Computed values

Formula	Space group	Method	Result
As2CoCr	P-3m1	r2SCAN meta-GGA	average partial charge on chromium by Bader partitioning 0.96 e; average partial charge on cobalt by Bader partitioning 0.16 e; average partial charge on arsenic by Bader partitioning -0.56 e
MnO6PuSr	P-31c	r²SCAN+U	average partial charge on strontium by Bader partitioning 1.70 e; average partial charge on manganese by Bader partitioning 1.99 e; average partial charge on plutonium by Bader partitioning 2.66 e; average partial charge on oxygen by Bader partitioning -1.06 e
As3C3Ti4Zr2	C2/c	r2SCAN meta-GGA	average partial charge on zirconium by Bader partitioning 1.78 e; average partial charge on titanium by Bader partitioning 1.59 e; average partial charge on carbon by Bader partitioning -2.06 e; average partial charge on arsenic by Bader partitioning -1.25 e
K3NaNp2S6	C2/m	r²SCAN+rVV10	average partial charge on potassium by Bader partitioning 0.80 e; average partial charge on sodium by Bader partitioning 0.86 e; average partial charge on neptunium by Bader partitioning 2.06 e; average partial charge on sulfur by Bader partitioning -1.23 e
Ni4Pt5	I4/mmm	r2SCAN meta-GGA	average partial charge on nickel by Bader partitioning 0.42 e; average partial charge on platinum by Bader partitioning -0.33 e
IrLaNiPSn	P4/nmm	r2SCAN meta-GGA	average partial charge on lanthanum by Bader partitioning 1.53 e; average partial charge on nickel by Bader partitioning -0.52 e; average partial charge on iridium by Bader partitioning -0.48 e; average partial charge on tin by Bader partitioning -0.12 e; average partial charge on phosphorus by Bader partitioning -0.40 e
PrZn	Pm-3m	r2SCAN meta-GGA	average partial charge on praseodymium by Bader partitioning 1.10 e; average partial charge on zinc by Bader partitioning -1.10 e
KS2Y	R-3m	r²SCAN+rVV10	average partial charge on potassium by Bader partitioning 0.80 e; average partial charge on yttrium by Bader partitioning 2.04 e; average partial charge on sulfur by Bader partitioning -1.42 e
Cu11O24Y6	P-1	r2SCAN meta-GGA	average partial charge on yttrium by Bader partitioning 2.27 e; average partial charge on copper by Bader partitioning 1.23 e; average partial charge on oxygen by Bader partitioning -1.13 e
Ge2IrLaPt	P4/nmm	r2SCAN meta-GGA	average partial charge on lanthanum by Bader partitioning 1.65 e; average partial charge on iridium by Bader partitioning -0.88 e; average partial charge on platinum by Bader partitioning -1.32 e; average partial charge on germanium by Bader partitioning 0.28 e
GaZn2	Cmcm	r2SCAN meta-GGA	average partial charge on zinc by Bader partitioning 0.04 e; average partial charge on gallium by Bader partitioning -0.08 e
Ge2InSr5	I4/mcm	r2SCAN meta-GGA	average partial charge on strontium by Bader partitioning 1.25 e; average partial charge on indium by Bader partitioning -2.47 e; average partial charge on germanium by Bader partitioning -1.89 e
P3PdSr2	P21/c	r2SCAN meta-GGA	average partial charge on strontium by Bader partitioning 1.44 e; average partial charge on palladium by Bader partitioning -0.57 e; average partial charge on phosphorus by Bader partitioning -0.77 e
CsCu2I4Tl	I222	r²SCAN+rVV10	average partial charge on cesium by Bader partitioning 0.80 e; average partial charge on thallium by Bader partitioning 0.62 e; average partial charge on copper by Bader partitioning 0.31 e; average partial charge on iodine by Bader partitioning -0.51 e
Cr2Pt3Rh3	Pmmm	r2SCAN meta-GGA	average partial charge on chromium by Bader partitioning 1.12 e; average partial charge on rhodium by Bader partitioning -0.17 e; average partial charge on platinum by Bader partitioning -0.57 e
Y6MgPd2	Immm	r2SCAN meta-GGA	average partial charge on yttrium by Bader partitioning 1.01 e; average partial charge on magnesium by Bader partitioning -1.42 e; average partial charge on palladium by Bader partitioning -2.33 e
Se2Ta5	I4/mmm	r²SCAN+rVV10	average partial charge on tantalum by Bader partitioning 0.39 e; average partial charge on selenium by Bader partitioning -0.96 e
Cu3PS4 (copper thiophosphate)	I-42m	r2SCAN meta-GGA	average partial charge on copper by Bader partitioning 0.56 e; average partial charge on phosphorus by Bader partitioning 1.22 e; average partial charge on sulfur by Bader partitioning -0.72 e
Br8MgNa3Rb3	R-3m	r²SCAN+rVV10	average partial charge on rubidium by Bader partitioning 0.83 e; average partial charge on sodium by Bader partitioning 0.88 e; average partial charge on magnesium by Bader partitioning 1.72 e; average partial charge on bromine by Bader partitioning -0.86 e
BaInMg2Ni	P4/mmm	r2SCAN meta-GGA	average partial charge on barium by Bader partitioning 0.96 e; average partial charge on magnesium by Bader partitioning 1.16 e; average partial charge on nickel by Bader partitioning -2.71 e; average partial charge on indium by Bader partitioning -0.57 e
AuIn6Bi2	P2/m	r²SCAN+rVV10	average partial charge on gold by Bader partitioning -1.02 e; average partial charge on indium by Bader partitioning 0.28 e; average partial charge on bismuth by Bader partitioning -0.33 e
S8TaZr3	R-3m	r²SCAN+rVV10	average partial charge on zirconium by Bader partitioning 2.13 e; average partial charge on tantalum by Bader partitioning 2.13 e; average partial charge on sulfur by Bader partitioning -1.07 e
Se5Y2Zr	Cmcm	r²SCAN+rVV10	average partial charge on yttrium by Bader partitioning 1.97 e; average partial charge on zirconium by Bader partitioning 2.08 e; average partial charge on selenium by Bader partitioning -1.20 e
C14H19BrO4	P21	r²SCAN+rVV10	average partial charge on carbon by Bader partitioning 0.27 e; average partial charge on hydrogen by Bader partitioning 0.04 e; average partial charge on oxygen by Bader partitioning -1.12 e; average partial charge on bromine by Bader partitioning -0.18 e
CaSeO4 (calcium selenate)	P6422	r2SCAN meta-GGA	average partial charge on calcium by Bader partitioning 1.69 e; average partial charge on selenium by Bader partitioning 2.99 e; average partial charge on oxygen by Bader partitioning -1.17 e
CeCl4La3O4	Pmm2	r²SCAN+U	average partial charge on lanthanum by Bader partitioning 2.13 e; average partial charge on cerium by Bader partitioning 2.12 e; average partial charge on oxygen by Bader partitioning -1.34 e; average partial charge on chlorine by Bader partitioning -0.79 e
F5MgMo	C2/c	r²SCAN+U	average partial charge on magnesium by Bader partitioning 1.81 e; average partial charge on molybdenum by Bader partitioning 2.21 e; average partial charge on fluorine by Bader partitioning -0.80 e
Cu2Pt7	P-31m	r2SCAN meta-GGA	average partial charge on platinum by Bader partitioning -0.13 e; average partial charge on copper by Bader partitioning 0.44 e
C10H11ClN2O2S	P-1	r²SCAN+rVV10	average partial charge on carbon by Bader partitioning 0.38 e; average partial charge on hydrogen by Bader partitioning 0.14 e; average partial charge on oxygen by Bader partitioning -1.20 e; average partial charge on nitrogen by Bader partitioning -1.32 e; average partial charge on sulfur by Bader partitioning 0.01 e; average partial charge on chlorine by Bader partitioning -0.26 e
F8GeRa2	C2/m	r2SCAN meta-GGA	average partial charge on radium by Bader partitioning 1.79 e; average partial charge on germanium by Bader partitioning 2.81 e; average partial charge on fluorine by Bader partitioning -0.80 e
AsGeSb2Y4	P2/m	r²SCAN+rVV10	average partial charge on yttrium by Bader partitioning 1.73 e; average partial charge on germanium by Bader partitioning -1.86 e; average partial charge on antimony by Bader partitioning -1.62 e; average partial charge on arsenic by Bader partitioning -1.83 e
Pb5CdBr12	C2/m	r²SCAN+rVV10	average partial charge on lead by Bader partitioning 1.19 e; average partial charge on cadmium by Bader partitioning 1.09 e; average partial charge on bromine by Bader partitioning -0.59 e